the gas-phase dissociative ionization e⁻ + Ru(C2H4)(CO) → Ru(C2H4) + CO⁺ + 2 e⁻ by B2GP-PLYP-D3(BJ)//ωB97X-D3(BJ) (remark: not checked against measurements; a ground state's spin is unsure) => thermochemical threshold energy at 0 K 16.36 eV
gas-phase dissociative ionization e⁻ + PH2(OtBu) → PH(OtBu) + H⁺ + 2 e⁻ by ωB97M-V//ωB97X-D3(BJ) (remark: not checked against measurements) => thermochemical threshold energy at 0 K 16.70 eV
gas-phase reaction e + SiHF2Cl → SiHF2 + Cl⁺ + 2e by ωB97M-V//ωB97X-D3(BJ) (remark: not checked against measurements) => thermochemical threshold energy at 0 K 18.05 eV
neutral THF loss from gaseous GaF3(thf) upon electron attachment to give GaF3⁻, thf: tetrahydrofuran by r²SCAN-D4//ωB97X-D3(BJ) (remark: not checked against measurements) => thermochemical threshold energy at 0 K -0.49 eV
dissociative electron ionisation of isolated PbI4 to PbI3⁺ + I + 2e⁻ (cation rearranged) by PBE0-D3(BJ)//ωB97X-D3(BJ) (remark: not checked against measurements) => thermochemical threshold energy at 0 K 9.37 eV
formation of the C2H4⁺/GaF3⁻ ion pair in electron collisions with free GaF3(C2H4) molecules by r²SCAN-D4//ωB97X-D3(BJ) (remark: not checked against measurements) => thermochemical threshold energy at 0 K 8.99 eV
gas-phase dissociative ionization e⁻ + MeSH → CH3⁺ + SH + 2 e⁻, parent molecule: methanethiol by r²SCAN-D4//ωB97X-D3(BJ) (remark: not checked against measurements) => thermochemical threshold energy at 0 K 13.07 eV
InFCl⁻ formation by electron attachment to gas-phase InHFCl with loss of a neutral hydrogen atom by B2GP-PLYP-D3(BJ)//ωB97X-D3(BJ) (remark: not checked against measurements) => thermochemical threshold energy at 0 K -0.51 eV
the gas-phase dissociative ionization e⁻ + GeBrI2 → GeBrI + I⁺ + 2 e⁻ by r²SCAN-D4//ωB97X-D3(BJ) (remark: not checked against measurements) => thermochemical threshold energy at 0 K 11.55 eV
gas-phase dissociative ionization e⁻ + InCl(OEt) → InCl + OEt⁺ (rearranged) + 2 e⁻ by CCSD(T)//ωB97X-D3(BJ) (remark: not checked against measurements) => thermochemical threshold energy at 0 K 7.37 eV
gas-phase dissociative electron attachment e⁻ + NiCp(allyl) → Ni(allyl) + Cp⁻ by r²SCAN-D4//ωB97X-D3(BJ) (remark: not checked against measurements) => thermochemical threshold energy at 0 K 2.51 eV
the gas-phase dissociative electron attachment e⁻ + C2H5Cl → CH3CHCl + H⁻, parent molecule: chloroethane by PBE0-D3(BJ)//ωB97X-D3(BJ) (remark: not checked against measurements) => thermochemical threshold energy at 0 K 3.34 eV
gas-phase reaction e + SnH2 → SnH + H⁺ + 2e by PBE0-D3(BJ)//ωB97X-D3(BJ) (remark: not checked against measurements) => thermochemical threshold energy at 0 K 16.13 eV
gas-phase dissociative ionization e⁻ + MeNHNH2 → N2H3 + CH3⁺ + 2 e⁻, parent molecule: methylhydrazine by PBE0-D3(BJ)//ωB97X-D3(BJ) => thermochemical threshold energy at 0 K 12.63 eV
gas-phase dissociative ionization e⁻ + BEtCl2 → BCl2 + C2H5⁺ + 2 e⁻ by CCSD(T)//ωB97X-D3(BJ) (remark: not checked against measurements) => thermochemical threshold energy at 0 K 12.47 eV
the gas-phase dissociative ionization e⁻ + CoCl2(OH2) → CoCl2⁺ + H2O + 2 e⁻ by ωB97M-V//ωB97X-D3(BJ) (remark: not checked against measurements) => thermochemical threshold energy at 0 K 11.52 eV
dissociative attachment process e + VO2Br → Br⁻ + VO2 in the gas phase by r²SCAN-D4//ωB97X-D3(BJ) (remark: not checked against measurements) => thermochemical threshold energy at 0 K 0.54 eV
the gas-phase dissociative ionization e⁻ + TeO2Br → TeOBr + O⁺ + 2 e⁻ by ωB97M-V//ωB97X-D3(BJ) (remark: not checked against measurements) => thermochemical threshold energy at 0 K 16.07 eV
gas-phase dissociative electron attachment e⁻ + SiMe3(dmae) → SiMe2(dmae)⁻ + CH3, dmae: 2-dimethylaminoethoxo by B2GP-PLYP-D3(BJ)//ωB97X-D3(BJ) (remark: not checked against measurements) => thermochemical threshold energy at 0 K 2.99 eV
gas-phase ion-pair formation e⁻ + Se(SiMe3)Cl → Se(SiMe3)⁺ + Cl⁻ + e⁻ by B2GP-PLYP-D3(BJ)//ωB97X-D3(BJ) (remark: not checked against measurements) => thermochemical threshold energy at 0 K 7.45 eV
gas-phase dissociative ionization e⁻ + PCl2(NHMe) → PCl2 + NHMe⁺ (rearranged) + 2 e⁻ by PBE0-D3(BJ)//ωB97X-D3(BJ) (remark: not checked against measurements) => thermochemical threshold energy at 0 K 9.27 eV
the gas-phase dissociative electron attachment e⁻ + ZrFCl → ZrF + Cl⁻ by CCSD(T)//ωB97X-D3(BJ) (remark: not checked against measurements; a ground state's spin is unsure) => thermochemical threshold energy at 0 K 1.48 eV
the gas-phase dissociative ionization e⁻ + ZnMe(OMe) → ZnMe + OCH3⁺ (rearranged) + 2 e⁻ by B2GP-PLYP-D3(BJ)//ωB97X-D3(BJ) (remark: not checked against measurements) => thermochemical threshold energy at 0 K 10.91 eV
EI fragmentation Zn(NCO)2 + e⁻ → [NCO]⁺ + Zn(NCO) + 2e⁻ (gas phase) by CCSD(T)//ωB97X-D3(BJ) (remark: not checked against measurements) => thermochemical threshold energy at 0 K 16.27 eV